First-principles data

1. α-Al₂O₃, nearest-neighbor Ge_{Al}–Va_{Al} pair, ground-state structure at each charge state q: r2SCAN (remark: the spin is unsure; the supercell may bias an open shell's anisotropy; not checked against measurements) slope of the defect formation energy versus biaxial strain in the (001) plane (tensile positive) for charge state 0 -27 meV/%, strain derivative of the defect formation energy for uniaxial stress along [100] (tensile strain positive), charge state 0, minimum over defect orientations -10 meV/%, dE_f/dε for uniaxial stress ∥ [100] (ε > 0 in tension, q = 0, max. over orientations) -10 meV/%
2. ferroelectric orthorhombic HfO₂, nearest-neighbor Sr_{Hf}–Ti_{Hf} pair, ground-state structure at each charge state q: r2SCAN (remark: the pair may not be bound; the supercell may bias an open shell's anisotropy; not checked against measurements) strain derivative of the defect formation energy, dE_f/dε, for biaxial tension in the (001) plane, q = -3, E_F at the VBM -247 meV/%, slope of defect formation energy vs. tensile strain, uniaxial stress along [100], charge -3, Fermi level at the valence band edge -28 meV/%